Simulation summary

extra Ni atom in OSG (SiCOH) in which one quarter of the bridges are CH2, charge 0 e, most stable site in each amorphous cell, cell-averaged by DD-PBE0 on r²SCAN geometries (remark: not checked against measurements; the glass is a bond-switching model) → incorporation energy relative to an isolated Ni atom 0.06 eV